Computed values

When Hf3NbO8 (space group Pm-3m) (at 3 GPa) is calculated with LDA (VWN) (remark: doubtful: the average over energy may be far from the value at the Fermi level itself, and can even change the other way), the near-Fermi-level density of states (DOS, window half-width ≈ 0.4 eV) is 0.324 states/eV per atom.

When hafnium niobium nitride (HfNb6N7) (space group R-3m) is calculated with LAK, the near-Fermi-level density of states (DOS, window half-width ≈ 0.4 eV) is 0.479 states/eV per atom.

When titanium vanadium oxide (TiVO4) (space group Pc) (ε_[001] = +1.5%, uniaxial) is calculated with DFT-PBE, the near-Fermi-level density of states (DOS, window half-width ≈ 0.4 eV) is 0.346 states/eV per atom, the spin polarization near E_F is 90.05 %, the largest single-site spin moment (m_max) is 0.752 μB, the E_strain is 1.402 meV atom⁻¹ and the uniaxial tensile stress (negative in compression) is 2.992 GPa.

When titanium tantalum vanadium oxide (Ti2TaVO8) (space group Pmm2) (applied [100]–[001] shear of +4.5%) is calculated with DFT-PBE, the near-Fermi-level density of states (DOS, window half-width ≈ 0.4 eV) is 0.262 states/eV per atom, the spin polarization near E_F is 48.02 % and the largest single-site spin moment (m_max) is 1.508 μB.

When Ta4Ti3C7 (space group Cm) (-3% biaxial strain in the (001) plane) is calculated with DFT-PBEsol, the near-Fermi-level density of states (DOS, window half-width ≈ 0.4 eV) is 0.289 states/eV per atom and the average of the two in-plane principal stresses (tension taken as positive) is -22.08 GPa.

When C7 Ge5 (space group P3m1) (biaxial ε_∥ = -3%, (0001) plane) is calculated with DFT-PBE, the near-Fermi-level density of states (DOS, window half-width ≈ 0.4 eV) is 0.140 states/eV per atom.

We ran DFT-PBE on manganese nickel nitride (Mn3NiN) (space group P-4m2) and found that its near-Fermi-level density of states (DOS, window half-width ≈ 0.4 eV) is 0.821 states/eV per atom and its largest single-site spin moment (m_max) is 2.769 μB.

We ran DFT-PBEsol on yttrium indium nitride (YIn7N8) (space group P4/mmm) (remark: doubtful) and found that its near-Fermi-level density of states (DOS, window half-width ≈ 0.4 eV) is 0.028 states/eV per atom.

When InBeN (space group P21/c) (on the lattice of LiBeN) is calculated with r²SCAN+D4, the near-Fermi-level density of states (DOS, window half-width ≈ 0.4 eV) is 0.123 states/eV per atom.

We ran DFT-PBEsol on the V-Zr compound VZr (space group Pm-3m) (+2.4% strain along the [001] axis, no transverse cell relaxation) and found that its near-Fermi-level density of states (DOS, window half-width ≈ 0.4 eV) is 1.179 states/eV per atom, its largest single-site spin moment (m_max) is 1.690 μB, its E_strain is 4.623 meV atom⁻¹ and its uniaxial tensile stress (negative in compression) is 3.400 GPa.

When the Ti-Mo-Co compound Ti3Mo3Co7 (space group R3m) (biaxially strained by +1.5% in the (11-20) plane, cell otherwise fixed) is calculated with DFT-r2SCAN, the near-Fermi-level density of states (DOS, window half-width ≈ 0.4 eV) is 1.327 states/eV per atom, the E_strain is 9.348 meV atom⁻¹ and the average of the two in-plane principal stresses (tension taken as positive) is 7.620 GPa.

We ran PBE+D3(BJ) on hafnium zirconium tantalum sulfide (HfZr2TaS8) (space group P2/m) and found that its near-Fermi-level density of states (DOS, window half-width ≈ 0.4 eV) is 0.241 states/eV per atom.

We ran r²SCAN+D3(BJ) on monoclinic molybdenum ditelluride (ε_[010] = +1%, uniaxial) and found that its near-Fermi-level density of states (DOS, window half-width ≈ 0.4 eV) is 0.312 states/eV per atom, its E_strain is 0.712 meV atom⁻¹ and its uniaxial tensile stress (negative in compression) is 0.919 GPa.

When niobium platinum silicide (NbPt6Si6) (space group P6/mmm) (under 10 GPa) is calculated with DFT-PBE, the near-Fermi-level density of states (DOS, window half-width ≈ 0.4 eV) is 0.491 states/eV per atom.

When Se1 Te1 V1 (space group P3m1) (with the lattice vectors of MoSeTe) is calculated with SCAN, the near-Fermi-level density of states (DOS, window half-width ≈ 0.4 eV) is 0.341 states/eV per atom, the spin polarization near E_F is -11.45 % and the largest single-site spin moment (m_max) is 1.236 μB.

We ran DFT-PBEsol on zirconium titanium nitride (Zr5TiN6) (space group Pmmm) (biaxial ε_∥ = -2%, (001) plane) and found that its near-Fermi-level density of states (DOS, window half-width ≈ 0.4 eV) is 0.333 states/eV per atom, its E_strain is 16.36 meV atom⁻¹ and its average of the two in-plane principal stresses (tension taken as positive) is -11.79 GPa.

We ran DFT (LDA) on ordered PtS0.2SeTe0.8 (space group P3m1) (biaxial ε_∥ = -1%, (0001) plane) and found that its near-Fermi-level density of states (DOS, window half-width ≈ 0.4 eV) is 0.330 states/eV per atom.

We ran DFT-r2SCAN on cobalt platinum silicide (CoPtSi4) (space group R-3m) and found that its near-Fermi-level density of states (DOS, window half-width ≈ 0.4 eV) is 0.198 states/eV per atom.

We ran DFT-PBE on sodium niobium oxide (NaNbO2) (space group P3m1) and found that its near-Fermi-level density of states (DOS, window half-width ≈ 0.4 eV) is 0.441 states/eV per atom and its energy relative to the P63/mmc ordering is 569.1 meV atom⁻¹.

When lanthanum ruthenium indium silicide (La2Ru6InSi3) (space group Pmm2) (ε_[001] = -1.5%, uniaxial) is calculated with DFT-PBE, the near-Fermi-level density of states (DOS, window half-width ≈ 0.4 eV) is 0.813 states/eV per atom.

When hafnium zirconium niobium oxide (Hf2ZrNbO8) (space group Pmm2) is calculated with rSCAN (remark: doubtful), the near-Fermi-level density of states (DOS, window half-width ≈ 0.4 eV) is 0.256 states/eV per atom.

When Al3P5N8 (space group Pmm2) is calculated with DFT (LDA), the near-Fermi-level density of states (DOS, window half-width ≈ 0.4 eV) is 0.264 states/eV per atom.

When HfNbN2 (space group C2) is calculated with DFT-PBEsol, the near-Fermi-level density of states (DOS, window half-width ≈ 0.4 eV) is 0.341 states/eV per atom.

We ran DFT-PBEsol on titanium niobium molybdenum sulfide (Ti2NbMoS8) (space group C2/m) (biaxial ε_∥ = -0.5%, (100) plane) and found that its near-Fermi-level density of states (DOS, window half-width ≈ 0.4 eV) is 0.478 states/eV per atom, its E_strain is 0.457 meV atom⁻¹ and its average of the two in-plane principal stresses (tension taken as positive) is -0.569 GPa.

In the lab, VB2 (P6/mmm) shows a Young's modulus of 510 GPa. We ran DFT-PBEsol on vanadium diboride (VB2) (space group P6_3/mmc) and found that its near-Fermi-level density of states (DOS, window half-width ≈ 0.4 eV) is 0.217 states/eV per atom, its G_H is 243.2 GPa, its isotropic Young's modulus in the Voigt–Reuss–Hill (VRH) scheme is 564.7 GPa, its elastic stiffness constant C11 is 578.0 GPa, its elastic stiffness constant C12 is 111.8 GPa and its elastic stiffness constant C13 is 123.4 GPa.

When RePt3SSe7 (space group P3m1) is calculated with DFT (LDA), the near-Fermi-level density of states (DOS, window half-width ≈ 0.4 eV) is 0.394 states/eV per atom.

When gold copper germanide (Au2CuGe3) (space group P-3m1) (biaxial ε_∥ = +1.5%, (0001) plane) is calculated with PW91, the near-Fermi-level density of states (DOS, window half-width ≈ 0.4 eV) is 0.369 states/eV per atom.

We ran TPSS on vanadium indium carbide (V4InC3) (space group P6_3/mmc) (biaxial ε_∥ = +4.5%, (0001) plane) and found that its near-Fermi-level density of states (DOS, window half-width ≈ 0.4 eV) is 0.701 states/eV per atom.

We ran DFT (LDA) on the Ba-Hf-Ni-Al compound BaHfNi4Al6 (space group P6/mmm) (ε_[1-100] = -2%, uniaxial) and found that its near-Fermi-level density of states (DOS, window half-width ≈ 0.4 eV) is 0.568 states/eV per atom.

We ran rSCAN on tantalum germanide (Ta5Ge3) (space group I4/mcm) (biaxial ε_∥ = +1.5%, (001) plane) and found that its near-Fermi-level density of states (DOS, window half-width ≈ 0.4 eV) is 0.369 states/eV per atom.

When N2 P2 Sn3 (space group P2_1/m) is calculated with vdW-DF-cx (remark: doubtful), the near-Fermi-level density of states (DOS, window half-width ≈ 0.4 eV) is 0.032 states/eV per atom.

When ordered Mg0.5Zn1.5PbS3 (space group P4/mmm) is calculated with DFT (LDA) (remark: doubtful), the near-Fermi-level density of states (DOS, window half-width ≈ 0.4 eV) is 0.190 states/eV per atom.